Calculated properties

a free-standing (11-20) film of 10 cation layers cut from wurtzite (P63mc) AlN, with 3 H2O taken up on each face per 27 Å² cell by r2SCAN+rVV10 (remark: not checked against measurements; sensitive to the arrangement of H; the k-mesh can miss a band edge) => ionisation energy (mean of both faces) 5.64 eV, electron affinity (mean of both faces) 1.29 eV, computed band gap (counting any surface states) 4.36 eV
freestanding (010)-oriented HfO2 thin film 6 cation layers thick, cut from the ferroelectric orthorhombic Pca2_1 phase, polar axis along c, 2 O replaced by NH on each surface per 26 Å² cell by HSE06 on r2SCAN+rVV10 geometries (remark: this method missed its lab check; sensitive to the arrangement of H; the k-mesh can miss a band edge) => ionisation energy (from the bulk band edge, mean of both faces) 6.63 eV
3-cation-layer CeO2(110) slab (fluorite, Fm-3m) in vacuum, without adsorbed species by r2SCAN+rVV10 (remark: the same calculation in HSE06 missed its lab check; the k-mesh can miss a band edge) => ionisation energy (from the bulk band edge, mean of both faces) 5.31 eV
slab model of the tetragonal Hf0.5Zr0.5O2 (101) surface (P42/nmc, free-standing, 5 cation layers), 3.6 x 3.6 x 5.2 Å reference cell for hkl, interleaved Hf and Zr planes, top and bottom surfaces each with 3 NH3 adsorbed per 45 Å² cell by r2SCAN+rVV10 (remark: the same calculation in HSE06 missed its lab check; it may have no barrier to the lower form; some molecules are loosely bound and turn easily; sensitive to the arrangement of H; only metastable; the k-mesh can miss a band edge) => ionisation energy (from the bulk band edge, face with the higher vacuum level) 6.00 eV, ionisation energy (from the bulk band edge, face with the lower vacuum level) 5.64 eV
slab model of the tetragonal ZrO2 (101) surface (P42/nmc, free-standing, 2 cation layers), indexing cell 3.6 Å × 3.6 Å × 5.2 Å, H2O uptake of 4 per 45 Å² per side by r2SCAN+rVV10 (remark: not checked against measurements; sensitive to the arrangement of H; the k-mesh can miss a band edge) => ionisation energy (mean of both faces) 6.08 eV, electron affinity (mean of both faces) 1.12 eV, computed band gap (counting any surface states) 4.95 eV
4-cation-layer rutile (P42/mnm) TiO2(110) slab in vacuum, ε∥ = +2% (biaxial), no surface passivation by r2SCAN+rVV10 (remark: not checked against measurements; the k-mesh can miss a band edge) => ionisation energy (mean of both faces) 7.59 eV, electron affinity (mean of both faces) 4.96 eV, computed band gap (counting any surface states) 2.63 eV
a free-standing (001) film of 6 cation layers cut from θ (C2/m) Al2O3, indexed on a 11.8 × 2.9 × 5.6 Å cell, 2×1 cell, with 1 H2O taken up on each face per 34 Å² cell by r2SCAN+rVV10 (remark: not checked against measurements; sensitive to the arrangement of H; the k-mesh can miss a band edge) => ionisation energy (mean of both faces) 6.55 eV, electron affinity (mean of both faces) 2.07 eV, computed band gap (counting any surface states) 4.48 eV
(210)-cut slab of B1-MgO (Fm-3m) with 11 cationic layers and vacuum on both sides, without adsorbed species by one-shot HSE06 on r2SCAN+rVV10 orbitals and geometries (remark: not checked against measurements; the k-mesh can miss a band edge) => ionisation energy (mean of both faces) 6.40 eV, electron affinity (mean of both faces) 1.68 eV, computed band gap (counting any surface states) 4.71 eV